Task: estimate the dielectric-dependent r2SCAN hybrid on r2SCAN geometries result for interstitial Zn at the core of the 90° Shockley partial dislocation with Al core atoms in AlAs (aluminum arsenide) (F-43m, cubic) (Burgers vector 1/6⟨112⟩, line along ⟨110⟩, glide plane (111), core structure: glide set, with the double-period reconstruction, one defect per 16.1 Å of line) (remark: the same calculation in r2SCAN missed its lab check in Si; includes the potential of a charged line, which depends on the cell).
Answer: binding energy to the dislocation in charge state +2 (positive = attractive) 1.68 eV

Task: estimate the r2SCAN ΔSCF on r2SCAN+rVV10 geometries result for a surface Hf atom (bonded to 5 O, and to Cl of the adsorbate; 0.9 Å below the adsorbate-free surface's top heavy atom; Hf-O 1.97 to 2.45 Å, Hf-adsorbate Cl 2.76 Å; one of 2 alike) beside reacted Si2Cl6 (split into Cl4Si2 (on O) and 2 × Cl (on Hf)) on HfO2(001) (monoclinic, clean surface) (coverage 0.95 per nm²) (remark: its lab check passed, but had no case like this; the surface is metastable, as it has a lower form; its calibration, in a metal, may not carry over; other products may be lower; less sure for a transition metal in a compound).
Answer: Hf 4f7/2 BE (vs. E_vac of the adsorbate-free surface, one-point calibration to experiment) 21.81 eV

Q: What does r2SCAN molecular dynamics give for a recoil event initiated on the nitrogen sublattice of Si2N2O (disilicon dinitride oxide) (sinoite structure, axes c < b < a, bonded to 3 Si, 200-atom cell at 0 K, kicked about 3° off the line of one of its bonds, towards that neighbour, 3° from pointing at a bonded neighbour, 167° from the c axis, on a line that passes 0.1 Å from the Si atom 1.7 Å ahead, one trajectory after a recoil of 74 eV)?
A: The number of nitrogen vacancies remaining is 1, the number of oxygen vacancies remaining is 0.00, the number of silicon vacancies remaining is 0.00, the final count of defect atoms (interstitials + shifted atoms + antisites) is 3, the like-atom replacement count is 1 and the final PKA distance d_final from its starting site is 2.9 angstrom.

Task: estimate the r²SCAN result for the (211) surface of LiF (lithium fluoride) (Fm-3m, cubic) (15.5 Å slab, with a stepped cut in a cell of 5.64 × 6.91 Å, for the F atom 1.35 Å below the outermost atom) (remark: the clean faces are a reconstruction, which may need heat to form).
Answer: Bader effective charge Q -0.91 e and shortest F-Li interatomic distance 1.937 angstrom

Q: What does HISS give for V_Ga near the HfO2/GaAs(110) interface (3.3 Å into the GaAs from interface 2, the lower (110) face of GaAs against HfO2, at a site bonded to 4 As) (remark: one site in one model; shallow levels aren't counted; the defect moves or rebonds away from this site)?
A: The charge state with minimum formation energy at the GaAs VBM is 3 e and the lowest-energy charge state with the Fermi level at the GaAs CBM is -3 e.

Task: estimate the optB86b-vdW on r2SCAN geometries result for Mg dissolved in Nb2N (diniobium nitride) (P-31m, trigonal) (rich limits set by the pure elements or spontaneous vacancies, ignoring other compounds) (remark: the same calculation in r2SCAN missed its lab check).
Answer: activation energy for Nb-vacancy-mediated diffusion at equilibrium under Nb-rich conditions, referenced to the most stable site 6.23 eV and equilibrium activation energy for diffusion by the Nb vacancy mechanism, relative to its most stable site (N-rich limit) 4.65 eV

Q: What does HISS give for a Ga vacancy near the interface of SiO2 on GaN(1-100) (6.2 Å into the GaN from interface 2, at a site bonded to 4 N) (remark: one site in one model; the defect moves or rebonds away from this site; a broken-symmetry spin state; the same calculation in HSE06 missed its lab check)?
A: The U_eff (q = +2) is -0.38 eV and the U_eff (q = +1) is 0.74 eV.

Task: estimate the r2SCAN+rVV10 result for one Zr atom on free-standing monolayer 1T-HfS2 with one S vacancy in the upper face (remark: this method missed its lab check; may not be converged).
Answer: penetration transition-state energy vs. free atom -2.48 eV, saddle-point energy for Zr permeation through the sheet, relative to bulk Zr 3.48 eV and energy relative to an adatom on the pristine sheet at the transition state for passing through 2.30 eV

Q: What does r2SCAN on r2SCAN+rVV10 geometries give for a C atom (bonded to 2 H and 2 F) of intact adsorbed CH2F2 on pristine α-Al2O3(0001) (coverage 0.73 per nm²)?
A: The ground-state partial charge on C from Bader analysis is 1.04 e.

Task: estimate the HSE06 on r2SCAN geometries result for N-site-doped GaN (P63mc, [Cl]/([Cl]+[N]) = 6.25%, N_Cl = 2.7×10²¹ cm⁻³) (periodic array of neutral dopants, at the undoped r2SCAN lattice, no spin-orbit coupling) (remark: not checked against measurements; the structure may be peculiar to so small a cell).
Answer: VBM shift upon doping, with host-core alignment -0.185 eV, valence-band-edge spectral weight after doping 93 % and VBM weight on Cl 2.4 %

Task: estimate the r2SCAN+rVV10 result for polar Pca2₁ ZrO2 containing La on 6.25% of cation sites together with compensating O-site vacancies on 1.56% of O sites ((001) film at 0% biaxial strain, one quasi-random Zr30La2O63 cell, uniform polarization reversal through the tetragonal structure).
Answer: mean distance moved by the anions relative to the cations 0.492 angstrom and path-averaged Z* per anion -1.97 e

Task: estimate the r2SCAN+rVV10//rev-vdW-DF2 result for the reaction HCOOH* → HCOO* + H* on Mo(110) precovered with 2.7 N(CH3)2 per nm² (1.12 nm² cell) (remark: not checked against measurements).
Answer: ΔE_rxn (species adsorbed separately) -1.52 eV

Task: estimate the LDA result for Hf/C co-doped AlN (2.08% Hf on metal sites, 2.08% C on anion sites) constrained to the flat-layered hexagonal geometry (stress-free, one quasi-random Al47HfCN47 cell) (remark: the same calculation in HSE06 missed its lab check).
Answer: calculated electronic band gap (counting any defect levels) 3.38 eV

Task: estimate the r2SCAN+rVV10 on rev-vdW-DF2 geometries result for an ordered monolayer of the silanetriol C7H10O3Si (O-H* + R-Si(OH)3 → O-Si(OH)2R* + H2O, R = benzyl) on 4H-SiC(0001), with one OH on each top Si atom (4.07 molecules per nm², 2 per cell) (remark: not checked against measurements; on the hexagonally stacked one of this polytype's two terraces; the silanes aren't cross-linked).
Answer: energy change per molecule on reaction of the gas with the uncoated surface (negative if energy is released) -0.74 eV

Task: estimate the transition-state theory on RPBE//r2SCAN+rVV10 result for the reaction Si-O-H* + AlMe3 → Si-O-AlMe2* + CH4 (next cycle's ligand exchange; following O-H* + SiCl4 → O-SiCl3* + HCl and then O-SiCl3* + H2O → O-SiCl2(OH)* + HCl and then O-SiCl2(OH)* + H2O → O-SiCl(OH)2* + HCl and then O-SiCl(OH)2* + H2O → O-Si(OH)3* + HCl; the grafted Si is bonded to one O of the surface) on (101) face of α-cristobalite (SiO2) bearing 4.9 single silanols (≡Si–OH) per square nanometre (1.63 nm² cell) (remark: r2SCAN+rVV10 missed its lab check on barriers).
Answer: log10 of the number of barrier crossings per second per free site from the gas at 1 Torr and 400 °C -0.3, lg(k/s⁻¹) for passage over the barrier from the adsorbed state at 100 °C 9.0, lg(k/s⁻¹) for passage over the barrier from the adsorbed state at 200 °C 9.9, lg(k/s⁻¹) for passage over the barrier from the adsorbed state at 300 °C 10.5 and lg(k/s⁻¹) for passage over the barrier from the adsorbed state at 400 °C 10.9

Task: estimate the r2SCAN+rVV10 result for a surface Ni atom (bonded to 6 Si, and to Hf of the adsorbate; 1.3 Å below the adsorbate-free surface's top heavy atom; one of 2 alike) beside reacted HfI4 (split into HfI2 (on Ni and Si), I (on Ni) and I (on Si)) on clean (010) face of orthorhombic NiSi (Pnma, shortest axis b) (coverage 0.89 per nm²) (remark: the thin slab distorts; the surface is metastable, as it has a lower form; other products may be lower).
Answer: min. Ni-Si bond distance 2.33 angstrom, maximum bond distance r_max(Ni–Si) 2.49 angstrom and nickel–hafnium bond distance to the adsorbate 3.06 angstrom

Task: estimate the HSE06-D3(BJ)//r2SCAN+rVV10 result for the reaction O-H* + InMe3 → O-InMe2* + CH4 (first ligand exchange) on hydroxylated monoclinic ZrO2(001), with 7.5 bridging OH per nm² (1.07 nm² cell).
Answer: calculated HOMO–LUMO gap of the thin slab before reaction (including surface states) 5.52 eV, E_HOMO (slab, vs. vacuum, before reaction) -7.86 eV, vacuum-referenced LUMO level of the slab prior to the reaction -2.35 eV, calculated E_LUMO − E_HOMO of the thin slab in the TS configuration (surface states counted) 4.52 eV, calculated thin-slab band gap with surface states for the product surface after any gaseous product has desorbed 4.83 eV and highest occupied level of the slab relative to the vacuum level after the reaction and removal of any gaseous product -6.95 eV

Task: estimate the r²SCAN result for NiSi2 (nickel disilicide) (Fm-3m, cubic) (fluorite-type structure, in tension along [100], other stresses relaxed) (remark: past the first instability in r2SCAN).
Answer: shortest Si–Si bond length at peak stress among bonds present in the unstrained crystal 2.4 angstrom, max. Si-Si interatomic distance at max. stress (zero-strain neighbor list) 4.37 angstrom, shortest Ni–Si bond length at peak stress among bonds present in the unstrained crystal 2.77 angstrom and longest Ni-Si distance at maximum stress among pairs that are neighbours in the undeformed lattice 2.77 angstrom

Task: estimate the PBEsol ΔSCF on r2SCAN+rVV10 geometries result for an N atom (in C11H24HfN3; bonded to 2 C and Hf; N-C 1.45 Å, N-Hf 2.12 Å) of reacted HfCp(NMe2)3 (turned into C11H24HfN3 (with H from the slab, on O)) on (0001) surface of β-Si3N4 with OH and NH coverages of 6.0 and 6.0 nm⁻² (coverage 0.67 per nm²) (remark: not checked against measurements; the surface is metastable, as it has a lower form; other products may be lower).
Answer: N 1s core-level shift (CLS) vs. N bonded to 2 C and Hf in gas-phase CpHf(NMe2)3, averaged over 3 such atoms -0.39 eV

Q: What does RPBE on r2SCAN geometries give for vacancy-assisted antimony migration in RuTi (Pm-3m, cubic) (on Ru's site, paired with a vacancy of Ru) (remark: not checked against measurements; a structure wasn't relaxed in its final electronic state)?
A: The binding energy of the solute–vacancy pair (positive values mean binding) is 0.30 eV.

Task: estimate the PBEsol on r2SCAN geometries result for one impact of a neutral 25 eV Ar atom on Si(111) fully capped with H on top Si sites, 7.8 nm⁻² of which have been exchanged for F (incident along the normal, on a line that passes 1.72 Å from F 1.6 Å above the top and 1.72 Å from Si at the top, slab at 0 K) (remark: not checked against measurements; the slab is thin for this impact; one trajectory, not a mean).
Answer: reaction energy for initial slab + free projectile → relaxed slab + outgoing species at rest 6.32 eV

Task: estimate the r2SCAN+rVV10 on rev-vdW-DF2 geometries result for an ordered monolayer of the thiol C8H18S (R-SH → RS* + ½ H2, R = octyl) on bare (110)-oriented niobium surface (remark: not checked against measurements; a small difference, which magnifies errors).
Answer: grafting energy per additional molecule between grafting densities of 3.72 and 4.34 nm⁻² (negative = favourable) -3.7 eV and grafting energy per additional molecule between grafting densities of 4.34 and 5.21 nm⁻² (negative = favourable) -2.3 eV

Q: What does optB88-vdW//rev-vdW-DF2 give for the reaction Zr(CH3O)(MeCp)2(CH3)(g) + 2/3 Si3H8(g) → ZrSi2(s) + MeCpH(g) + cyclo[C(CH2)CHCHCHCH](g) + 1/2 C2H4(g) + HCHO(g) + 11/3 H2(g) (MeCpH: 1-methylcyclopentadiene) (remark: this method missed its lab check, putting depositions too far uphill)?
A: The ΔE_el for the reaction is 4.46 eV, the reaction free energy at 200 °C with each gas at 1 bar is 0.64 eV, the reaction free energy at 300 °C with each gas at 1 bar is -0.04 eV and the reaction free energy at 400 °C with each gas at 1 bar is -0.72 eV.

Q: What does RPBE on rescaled r2SCAN geometries give for Cl bound to the Ru vacancy in RuO2 (ruthenium dioxide) (P4_2/mnm, tetragonal) (Cl next to 1 O, including the vacancy's formation, Cl taken from Cl2 gas, removed Ru referred to the pure element) (remark: not checked against measurements; run without spin, though r2SCAN would give the crystal moments)?
A: The energy of solution ΔE_sol (ZPE not included) is 5.11 eV and the ZPE-corrected solution energy (ZPE from r2SCAN) is 5.15 eV.

Task: estimate the r2SCAN-D4/SMD//B3LYP-D4 result for the cleavage of the Ge–Ge bond in the Ge cluster model GeH2(GeH3)-GeH3 by aqueous OH⁻ (1 further explicit water, etchant at 1 mol/L, direct path with no adduct) (remark: this method missed its lab check; with so few waters the separated reactants lie too high, so the etchant seems too reactive).
Answer: Gibbs free energy of the reactant complex relative to the separated reactants at 25 °C 26.2 kJ/mol, ΔG(separated reactants → intermediate) at 25 °C, with the bond cleaved and a new substituent on the central atom 50.0 kJ/mol, ΔG‡(TS2, H transfer) measured from the separated reactants at 25 °C 74.2 kJ/mol and ΔG_PC relative to isolated reactants (T = 25 °C) 35.1 kJ/mol

Q: What does TASK on r2SCAN geometries give for InAlP2 (P-4m2) with Be on 3.12% of the Al sites (3.4×10²⁰ cm⁻³) (ordered alloy, periodic array of neutral dopants, at the undoped r2SCAN lattice, no spin-orbit coupling) (remark: not checked against measurements)?
A: The relative band velocity at E_F (doped/undoped, with the dopant-array band-folding correction) is 1, the spectral weight of the band crossing E_F after unfolding is 93 %, the projection of the band onto Be atoms at the Fermi surface is 0.4 % and the replaced-atom character of the undoped band at the Fermi surface is 0.2 %.

Q: What does harmonic transition-state theory on rev-vdW-DF2 give for CHC(ads) → CH(ads) + C(ads) on the mixed Al/Cu-terminated θ-CuAl2(101) surface (remark: this method missed its lab check on barriers; the surface itself rearranges; the saddle has no imaginary mode on a rigid slab)?
A: The log10(k_rev/s⁻¹) at 300 °C, per site at unit coverages is 6.3.

Task: estimate the GGA-PBEsol result for Hf at the Cu(111)/Ta2N(0001) coincidence interface (trigonal Ta2N, Ta-terminated) (one solute atom per 0.72 nm², matched at 13:9 surface cells, rotated by 13.9°, Ta2N strained by -1.2% and -1.2%) (remark: not checked against measurements; an idealized interface, with no sites tried inside the Ta2N).
Answer: segregation energy at the most stable site, relative to a substitutional site in bulk Cu (negative = favorable segregation) -0.29 eV

Task: estimate the PBEsol on r2SCAN geometries result for zirconium on the scandium site in Al3Sc (scandium trialuminide) (Pm-3m, cubic) (remark: not checked against measurements).
Answer: solution energy of Zr relative to bulk Zr and bulk Sc -0.11 eV

Q: What does ωB97X-D3(BJ) give for gaseous Hf(OMe)4(PMe3)⁺ (doublet, cation of: tetramethoxo(trimethylphosphine)hafnium)?
A: The length of the shortest bond between central Hf and ligand O is 1.905 angstrom, the longest Hf–O distance from the central atom to a ligand is 1.957 angstrom, the d(Hf–P) is 2.993 angstrom, the smallest oxygen–hafnium–oxygen angle is 105 °, the widest O–Hf–O angle is 113 ° and the smallest oxygen–hafnium–phosphorus angle is 65 °.

Q: What does PW6B95-D3(BJ)//ωB97X-D3(BJ) give for the gas-phase reaction SiF4 + (CH3)2NNH2 → SiF3NHN(CH3)2 + HF?
A: The enthalpy of reaction at 298 K is 64.6 kJ/mol.

Q: What does ωB97X-D3(BJ) give for gaseous Fe(dmbd)(CO)3⁺ (doublet, cation of: tricarbonyl(2,3-dimethylbutadiene)iron)?
A: The energy of zero-point vibrations is 4.646 eV.